First-principles data

[r²SCAN+rVV10//rev-vdW-DF2] the reaction Ru(CH2CHCHCH2)(PhEt)* → Ru(CH2CHCHCH2)* + PhEt* on Ru(0001) precovered with 0.6 PhEt per nm², 1.59 nm² cell, PhEt: ethylbenzene (remark: the same calculation in rev-vdW-DF2 missed its lab check on clean surfaces' barriers; the top lies below the separated reactants or products): apparent activation energy relative to the gas-phase reactant = -3.60 eV
[optB88-vdW//rev-vdW-DF2] reaction Al(CH3)2(Cp)* → Al(CH3)2* + (Cp)* on Al/Ru-terminated RuAl(110) (remark: the same calculation in rev-vdW-DF2 missed its lab check; further bonds break past the saddle): apparent activation energy relative to the gas-phase reactant = -2.39 eV
[optB88-vdW//rev-vdW-DF2] reaction Cu(hfac)(cod)* → Cu(CF3C(O)CC(CF3)O)(cod)* + H* on Al/Cu-terminated η2-CuAl(001) (axes b < c < a), cod: 1,5-cyclooctadiene, hfac: hexafluoroacetylacetonate (remark: the same calculation in rev-vdW-DF2 missed its lab check; it probably has a faster way to split): apparent activation energy relative to the gas-phase reactant = -1.10 eV
[RPBE//rev-vdW-DF2] chd* → cyclo[CH2CHCHCHCHCH]* + H* over molybdenum (110) precovered with 10.7 oxygen atoms per nm², 1.12 nm² cell, chd: 1,3-cyclohexadiene (remark: the layer has a lower arrangement that the search missed; the layer rearranges into a higher form than its reference, and a lower one may exist; any barrier to entering the layer is left out): apparent activation energy relative to the gas-phase reactant = 0.30 eV
[r²SCAN+rVV10//rev-vdW-DF2] reaction IrCp(CO)2* → IrCp(CO)* + CO* on Ir(211) precovered with 7.7 O per nm², in-plane cell area 1.82 nm² (remark: the same calculation in rev-vdW-DF2 missed its lab check on clean surfaces' barriers): apparent activation energy relative to the gas-phase reactant = -2.84 eV, difference in gas-referenced transition-state energy between the covered and clean surfaces (covered − clean) = 2.61 eV
[r²SCAN+rVV10//rev-vdW-DF2] the reaction (CH3)2NNH2* → CH3N(CH2)NH2* + H* on Rh(111) precovered with 1.3 hfac per nm², 1.57 nm² cell, hfac: hexafluoroacetylacetonate (remark: the same calculation in rev-vdW-DF2 missed its lab check on clean surfaces' barriers; any barrier to entering the layer is left out; the slab's lower magnetic state isn't used): apparent activation energy relative to the gas-phase reactant = -1.81 eV
[r²SCAN+rVV10//rev-vdW-DF2] the reaction SiH3CH3* → CH3* + SiH3* on Si-terminated NbSi2(10-12) precovered with 5.2 I per nm², 1.53 nm² cell (remark: the same calculation in rev-vdW-DF2 missed its lab check on clean surfaces' barriers; the surface itself rearranges; the layer rearranges into a higher form than its reference, and a lower one may exist; a lower path, on which other bonds change too, may exist): apparent activation energy relative to the gas-phase reactant = 1.52 eV
[r²SCAN+rVV10//rev-vdW-DF2] SiHCl3* dissociation into SiCl3* and H* on the Si-terminated (112) surface of tetragonal WSi2 with 8.0 preadsorbed Cl atoms per nm², in-plane cell area 1.24 nm² (remark: the same calculation in rev-vdW-DF2 missed its lab check on clean surfaces' barriers; the surface itself rearranges; counts from the reactant's rearranged layer; the top may be too high, as its layer is in a higher form than the reactant's; may include a further rebuilding of the surface): apparent activation energy relative to the gas-phase reactant = 2.53 eV
[RPBE//rev-vdW-DF2] elementary step Si2Cl6* → SiCl2SiCl3* + Cl* on NiSi(111) (Ni/Si termination, PF3 precoverage 2.6 nm⁻²), in-plane cell area 1.16 nm² (remark: the saddle is mainly another motion than the bond's breaking): apparent activation energy relative to the gas-phase reactant = 1.76 eV, difference in gas-referenced transition-state energy between the covered and clean surfaces (covered − clean) = 0.49 eV
[RPBE//rev-vdW-DF2] reaction CO2* → CO* + O* on Ru/Si-terminated CsCl-type RuSi(110) precovered with 6.2 CO per nm², in-plane cell area 0.97 nm² (remark: any barrier to entering the layer is left out): apparent activation energy relative to the gas-phase reactant = 1.08 eV
[rev-vdW-DF2] the reaction SiH2Cl2* → SiHCl2* + H* on Si-terminated Mo3Si(110) precovered with 17.0 O per nm², 1.35 nm² cell (remark: this method missed its lab check on clean surfaces' barriers; the layer has a lower arrangement that the search missed; the barrier may be too high, as the path starts above the reactants' lowest state; the surface itself rearranges; counts from the reactant's rearranged layer; the top may be too high, as its layer is in a higher form than the reactant's; the search may have missed a lower arrangement of the layer; may include a further rebuilding of the surface): apparent activation energy relative to the gas-phase reactant = 5.81 eV
[RPBE//rev-vdW-DF2] reaction TiCpCl3* → TiCl3* + (Cp)* on Al-terminated γ-TiAl(110) precovered with 5.8 C2H5 per nm², in-plane cell area 1.37 nm² (remark: the surface itself rearranges; the layer rearranges into a higher form than its reference, and a lower one may exist; may include a further rebuilding of the surface; only an estimate, as no saddle converged): apparent activation energy relative to the gas-phase reactant = 5.82 eV